When a (110)-oriented surface of MoNiCu$_2$ (space group P4mm) (film 3.7 angstroms in thickness) is calculated with r2SCAN, the surface energy γ is 2.2 J m⁻². When an antimony atom occupying a silicon lattice site (SbSi) in HP-clinoenstatite MgSiO$_3$ (25% Sb doping) is calculated with MS2, the total magnetic moment per cell is 1 μ_B and the max. atomic spin moment m$_s$ is 0.208 μ_B. We ran SCAN+rVV10 on a (100)-oriented surface of NaLiZnO$_2$ (space group C2/m) (film 10.5 angstroms in thickness) and found that its E$_{vac}$ − E$_{CBM}$ is 1.9 eV. We ran r2SCAN on SrCaMg2Ag4 (space group Pmm2) and found that its enthalpy of formation is -0.2 eV/atom. We ran SevenNet-l3i5+D3(BJ) (machine-learned potential) on SnHgSe$_2$ (space group R3m) and found that its frequency of the lowest Γ-point optical mode (negative values denote imaginary frequencies) is 20.36 cm^-1. We ran HSE06 on the (001) surface of Zr6NO2 (space group Pnnm) (4.9 Å film) and found that its theoretical band gap is 0.0 eV. When a substitutional boron impurity (BGe) in hexagonal-diamond Ge (substitution level 1/48) is calculated with LDA (remark: doubtful: it includes the strain energy of another functional's geometry), the substitution energy E$_{sub}$ is 0.8 eV. When a selenium atom occupying a tellurium lattice site (SeTe) (4-fold site) in Cs$_2$Te$_3$ (space group Immm) (substitution level 1/21) is calculated with PBEsol, the substitution energy E$_{sub}$ is 0.2 eV. We ran r2SCAN on a neutral sulfur-site vacancy (VS) (next to 3 Cu and 1 In) in CuInS$_2$ (space group R3m) (28-site supercell) and found that its theoretical largest energy gap near the Fermi level is 0.359 eV and its theoretical E$_{LUMO}$ − E$_{HOMO}$ is 0.359 eV. Experiment gives undoped CuInS2 (chalcopyrite, I-42d) a band gap of 1.53 eV (300 K). When a (11$\bar{2}$0)-oriented surface of Ru (space group R$\bar{3}$m) (film 6.7 angstroms in thickness) is calculated with MACE-MPA-0 (machine-learned potential), the surface energy γ is 3.0 J m⁻². When the (100) surface of V3Ru4Ni (space group I4/mmm) (6.3 Å film) is calculated with r2SCAN, the workfunction is 4.9 eV. We ran r2SCAN on neutral interstitial oxygen (O$_{\mathrm{i}}$) in SrMg$_4$La (space group F$\bar{4}$3m) (24-site supercell) and found that its largest host-atom relaxation distance is 0.151 Å. When a two-dimensional crystal of Hf$_4$Se$_5$Te$_3$ (space group Pm) (1-layer-thick film) is calculated with r2SCAN+D3(BJ), the ionisation energy is 5.2 eV. When a (110)-oriented surface of MgYAuCu (space group F$\bar{4}$3m) (film 4.7 angstroms in thickness) is calculated with HSE06 (remark: doubtful), the workfunction is 3.1 eV. We ran r2SCAN+SOC on a lithium atom occupying an aluminum lattice site (LiAl) in purple plague (AuAl$_2$) (space group Fm$\bar{3}$m) (substitution level 1/32) (remark: doubtful) and found that its N(E) within ~0.4 eV of E$_F$ is 0.315 states/eV per atom. We ran LDA on a neutral Ag vacancy (site 1 of 2) in AgSbTe2 (space group P-3m1) (36-atom cell, from the pure elements) (remark: doubtful: it includes the strain energy of another functional's geometry) and found that its formation energy is 0.4 eV. When BSb (space group P4$_2$/mnm) is calculated with r2SCAN, the volume per atom is 19 A^3/atom. When a zinc atom occupying a palladium lattice site (ZnPd) (8-fold site) in BaPd$_5$ (space group P6/mmm) (substitution level 1/30) is calculated with r2SCAN, the N(E) within ~0.4 eV of E$_F$ is 0.799 states/eV per atom. We ran r2SCAN on a (110)-oriented surface of Mg$_3$RhCu$_2$ (space group P4/mmm) (film 11.1 angstroms in thickness) and found that its workfunction is 4.1 eV. When a neutral phosphorus-site vacancy (v$_{\mathrm{P}}$) (6-fold site) in HfV$_6$P$_4$ (space group P$\bar{6}$m2) (33 atoms per supercell, pure elements as reference) is calculated with PBEsol, the formation energy is 3.8 eV. We ran r2SCAN on a (010)-oriented surface of Y$_2$GeAs (space group Cmcm) (film 11.1 angstroms in thickness) and found that its average nearest-neighbour interatomic distance is 2.856 Å, its slab thickness between the outermost nuclei is 8.601 Å and its closest atom–atom distance is 2.799 Å. We ran HSE06 on a neutral P-on-Ga antisite in GaAlP2 (space group P21/m) (32-atom cell, from the pure elements) (remark: doubtful: it includes the strain energy of another functional's geometry) and found that its formation energy is 2.2 eV. We ran SG4 on a neutral copper-site vacancy (VCu) (site 1 of 2) in CaMg$_6$Cu$_6$ (space group C2/m) (26 atoms per supercell, pure elements as reference) (remark: doubtful: it includes the strain energy of another functional's geometry) and found that its formation energy is 1.0 eV. When a phosphorus atom occupying an antimony lattice site (PSb) in CuSbF$_6$ (space group Fm$\bar{3}$m) (substitution level 1/4) is calculated with r2SCAN, the N(E) within ~0.4 eV of E$_F$ is 0.161 states/eV per atom, the spin polarization ratio near the Fermi energy is -61.49 %, the total magnetic moment per cell is 0.667 μ_B and the max. atomic spin moment m$_s$ is 0.285 μ_B.